Simulation summary

Formula & Space group & System & Theory & Remark & Result \\
\hline
GaP & F$\bar{4}$3m & primary Ga recoil, PKA bonded to 4 P, 144-atom supercell, T = 0 K, recoil about 3° off [111] and 3° from the direction to a bonded neighbor, impact parameter 0.1 Å with the P atom 2.4 Å ahead, single trajectory at a PKA energy of 14.3 eV & r²SCAN molecular dynamics & - & potential energy relative to the perfect crystal at 6.63 fs 1.43 eV; potential energy relative to the perfect crystal at 8.52 fs 2.51 eV; potential energy relative to the perfect crystal at 12.66 fs 5.14 eV; potential energy relative to the perfect crystal at 17.6 fs 5.28 eV; potential energy relative to the perfect crystal at 25.84 fs 3.85 eV; potential energy relative to the perfect crystal at 38.61 fs 6.71 eV \\
Sb2Te3 & - & recoiling Te atom, tetradymite structure, bonded to 3 Sb, 140-atom cell at 0 K, at r2SCAN+rVV10's lattice, kicked along [0.93 -1 0.07 0.06], 19° from pointing at a bonded neighbour, on a line that passes 1.0 Å from the Sb atom 2.8 Å ahead, one trajectory after a recoil of 18.8 eV & DFT (r2SCAN) & not checked against measurements & max. PE over trajectory frames (perfect lattice taken as zero) 11.28 eV \\
ordered In$_{0.5}$Ga$_{0.5}$As & - & primary Ga recoil, CuAu-ordered zinc blende, 4 As nearest neighbours, 144-atom supercell at 0 K, recoil along [0.79 -1 -0.08], 30° from the nearest bond direction, impact parameter 0.6 Å to the Ga atom 4.1 Å ahead, single trajectory, 13.1 eV recoil energy & r²SCAN molecular dynamics & - & potential energy relative to the perfect crystal at 6.77 fs 0.79 eV; potential energy relative to the perfect crystal at 8.7 fs 1.36 eV; potential energy relative to the perfect crystal at 12.72 fs 2.95 eV; potential energy relative to the perfect crystal at 17.13 fs 4.59 eV; potential energy relative to the perfect crystal at 27.78 fs 3.56 eV; potential energy relative to the perfect crystal at 39.45 fs 3.69 eV \\
HfO$_2$ & - & primary Hf recoil, monoclinic baddeleyite, a < b < c, β = 99°, bonded to 7 O, 192-atom supercell at 0 K, recoil about 3° off a bond axis, pointing towards that neighbour, 3° from pointing at a bonded neighbour, 112° from the c axis, impact parameter 0.2 Å to the O atom 2.0 Å ahead, single trajectory at 51.4 eV recoil energy & DFT (r2SCAN) & not checked against measurements & max. PE over trajectory frames (perfect lattice taken as zero) 33.48 eV \\
GaN & P6$_3$mc & primary Ga recoil, wurtzite, coordinated by 4 N, 192-atom supercell at 0 K, recoil direction about 3° from [10$\bar{1}$0] and 59° from the direction to a bonded neighbor, impact parameter 0.6 Å with the N atom 3.7 Å ahead, single trajectory at a recoil energy of 51.4 eV & RPBE on r²SCAN geometries & not checked against measurements & max. PE over trajectory frames (perfect lattice taken as zero) 37.76 eV \\
Si2N2O & - & recoiling N atom, sinoite structure, axes c < b < a, bonded to 3 Si, 200-atom cell at 0 K, kicked along [-0.82 0.89 1], 38° from pointing at a bonded neighbour, on a line that passes 1.0 Å from the O atom 2.5 Å ahead, one trajectory after a recoil of 20.6 eV & r²SCAN molecular dynamics & - & potential energy relative to the perfect crystal at 25.89 fs 13.69 eV; potential energy relative to the perfect crystal at 38.94 fs 15.89 eV; potential energy relative to the perfect crystal at 60.3 fs 15.74 eV; potential energy relative to the perfect crystal at 87.99 fs 15.63 eV; potential energy relative to the perfect crystal at 130.09 fs 15.16 eV; potential energy relative to the perfect crystal at 196.18 fs 14.98 eV \\
InGaZnO$_4$ & - & primary O recoil, layered Ga/Zn-ordered structure (b < a < c), PKA bonded to 2 Ga and 2 Zn, 182-atom supercell at 0 K, recoil along [0.54 1 0.46], 52° from aiming at a bonded neighbour, passing 1.1 Å from the In atom 4.6 Å ahead, one trajectory after a 14.3 eV recoil & r²SCAN molecular dynamics & may be off, as a trajectory didn't conserve energy well; may depend on the k-points and the cell's size & potential energy relative to the perfect crystal at 312.66 fs 8.87 eV \\
WSe2 & - & recoiling W atom, 2H polytype, bonded to 6 Se, 150-atom cell at 0 K, at r2SCAN+rVV10's lattice, kicked along [-0.32 1 -0.68 -0.47], 16° from pointing at a bonded neighbour, on a line that passes 0.7 Å from the Se atom 2.4 Å ahead, one trajectory after a recoil of 29.7 eV & RPBE on r²SCAN geometries & not checked against measurements & max. PE over trajectory frames (perfect lattice taken as zero) 22.05 eV \\
AlSb & F$\bar{4}$3m & primary Sb recoil, single 14.3 eV recoil along [0.32 -0.48 1] in a 144-atom cell at 0 K, 4-fold Al coordination, launched 26° from the vector to a bonded neighbour, initial line of flight passing 1.2 Å from the Al atom 2.4 Å ahead & r²SCAN molecular dynamics & - & potential energy relative to the perfect crystal at 76.36 fs 8.34 eV; potential energy relative to the perfect crystal at 117.1 fs 10.45 eV; potential energy relative to the perfect crystal at 170.67 fs 11.52 eV; potential energy relative to the perfect crystal at 258.32 fs 10.81 eV; potential energy relative to the perfect crystal at 384.94 fs 9.92 eV; potential energy relative to the perfect crystal at 576.07 fs 8.19 eV \\
AlAs & F$\bar{4}$3m & primary As recoil, single 17.2 eV recoil along [0.17 -1 0.01] in a 144-atom cell at 0 K, 4-fold Al coordination, launched 48° from the vector to a bonded neighbour, initial line of flight passing 1.6 Å from the Al atom 4.4 Å ahead & HSE06 on r²SCAN geometries & not checked against measurements & max. PE over trajectory frames (perfect lattice taken as zero) 13.12 eV \\
GaSb & F$\bar{4}$3m & primary Sb recoil, PKA bonded to 4 Ga, 144-atom supercell, T = 0 K, recoil about 3° off [100] and 52° from the direction to a bonded neighbor, impact parameter 2.0 Å with the Ga atom 4.7 Å ahead, single trajectory at a PKA energy of 13.1 eV & r²SCAN molecular dynamics & - & potential energy relative to the perfect crystal at 76.92 fs 7.18 eV; potential energy relative to the perfect crystal at 119.6 fs 9.43 eV; potential energy relative to the perfect crystal at 172.1 fs 9.94 eV; potential energy relative to the perfect crystal at 254.6 fs 10.88 eV; potential energy relative to the perfect crystal at 382.1 fs 9.85 eV; potential energy relative to the perfect crystal at 574.06 fs 5.41 eV \\
BN & F-43m & recoiling N atom, bonded to 4 B, 184-atom cell at 0 K, kicked along [0.75 0.4 1], 54° from pointing at a bonded neighbour, on a line that passes 0.9 Å from the N atom 2.4 Å ahead, one trajectory after a recoil of 32.6 eV & DFT (r2SCAN) & not checked against measurements & max. PE over trajectory frames (perfect lattice taken as zero) 26.56 eV \\